Calculated properties

compound; symmetry; functional; volume [Å³/atom]
K3PtIn; P-6m2; r2SCAN meta-GGA; 47.2
LiTiVN3; Imm2; DFT (PBEsol); 8.6
ZrCuSiAs-type LaZnAsO; -; r2SCAN meta-GGA; 19.0
Nd3Th; R-3m; r²SCAN+rVV10; 33.9
TeSe4; Cc; r²SCAN+D4; 32.9
GeAs2; P-421m; r2SCAN meta-GGA; 25.2
TaW3; Immm; r2SCAN meta-GGA; 16.3
Hg2ZnIn6P5S4; I-4m2; r²SCAN+rVV10; 25.2
ordered RbGa0.5Al0.5Sn2; P21; r2SCAN meta-GGA; 30.6
IrAlSi; Cmce; r2SCAN meta-GGA; 14.9
Mg3Si5As6; R3; r²SCANh; 22.8
Li2VO3; C2/m; r²SCAN+U; 8.6